DFT results

We ran r2SCAN+rVV10 on tetrakis(dimethylamido)hafnium adsorbed on a full inhibitor layer of 1-hexyne (bound by BuCCH → C6H9* + ½ H2; 6.1 per nm²) on bare copper(111) (lateral cell area: 1.48 nm²) and found that its shortest distance from the molecule's H to an inhibitor's C is 2.72 Å, its height of the precursor's Hf relative to the undisturbed layer's topmost non-H atom is 4.3 Å and its total Bader charge of the adsorbed molecule is 0.01 e.
When an extra Ag atom in amorphous Ta50Si20N30 (relaxed from the largest voids, mean over sites) is calculated with DFT (r2SCAN) (remark: a learned potential made the glass), the q_Bader(Ag) at the energy minimum is -0.64 e, the volume enclosed by the zero-flux surfaces around Ag at its equilibrium site is 18.3 Å3, the magnetic moment of Ag at its equilibrium site is 0.0 Bohr magnetons and the d_min(Ag–X) at rest, X = any neighbouring atom is 2.42 Å.
When an Al atom (in C2H5Al; bonded to 2 C, and to 2 O of the surface) of the adsorbed product of the step O-AlMe2* + H → O-AlMe(CH2)* + H2 (earlier: AlMe3 monomer binds at O-H and loses Me as CH4) on SiO2(101) (α-cristobalite, single SiOH: 4.9 nm⁻²) (adsorbate coverage of 0.61 per nm²) is calculated with HSE06 ΔSCF on r2SCAN+rVV10 geometries (remark: its lab check passed, but had no case like this; its calibration, in a metal, may not carry over; the product may have lower forms), the BE(Al 2p3/2) relative to E_vac of the surface prior to adsorption (single-line experimental calibration) is 79.22 eV.
We ran DFT (r2SCAN) on an O atom (bonded to 3 In and 1 Zn at 1.94 to 2.42 Å) in amorphous In-Zn-O with In:Zn = 2:1 (pristine structure from quench run 1) (remark: such values missed their lab check; a learned potential made the glass) and found that its NQCC C_Q for ¹⁷O is -2.92 MHz and its η (EFG) is 0.66.